Simulation summary

O interstitial in an amorphous Ga-Zn mixed oxide (Ga:Zn = 2:1 by moles of metal), at a site where it rests at charge 0 as a peroxide ion, with O bonded to Ga at 1.89 Å, Ga at 2.00 Å, Zn at 2.45 Å, and O bonded to Zn at 1.97 Å, Ga at 2.07 Å by HISS (remark: a learned potential made the glass; not checked against measurements, and a related check on crystals missed; one site in one model) => (0/2-) level's depth below the conduction band minimum 1.81 eV, (0/2-) level relative to the valence band maximum 2.43 eV
V_O in amorphous In-Ga-Zn-O (In:Ga:Zn = 1:2:1 at. ratio), mean for 4 oxygen sites, each surrounded by 1 In, 1 Ga and 1 Zn by hybrid DFT (HSE06) (remark: a learned potential made the glass; not checked against measurements; the RPA puts such levels lower in energy) => (2+/0) level's depth below the conduction band minimum 0.41 eV, EC − ε(+2/0), both charge states at one site 0.41 eV
nitrogen substituting for oxygen in amorphous indium gallium zinc oxide (In:Ga:Zn = 5:1:6), at an O position whose bonds measured 2.02 and 2.03 Å to Zn and 2.17 and 2.19 Å to In before the defect was created by DFT (r2SCAN) (remark: a learned potential made the glass; not checked against measurements, and a related check on crystals missed; a single hole may be bound too weakly; one site in one model) => donor ionization energy (+/0) 0.37 eV, (+/0) level relative to the valence band maximum 0.65 eV
O interstitial in an amorphous In-Ga mixed oxide (In:Ga = 2:1 by moles of metal), site that forms a peroxide in charge state 0, with one O bonded to In at 2.26 and 2.35 Å and the other to Ga at 1.93 Å and In at 2.21 and 2.40 Å by DFT (r2SCAN) (remark: a learned potential made the glass; not checked against measurements, and a related check on crystals missed; a single hole may be bound too weakly; one site in one model) => (0/-) level's depth below the conduction band minimum 1.01 eV, acceptor ionization energy (0/-) 0.54 eV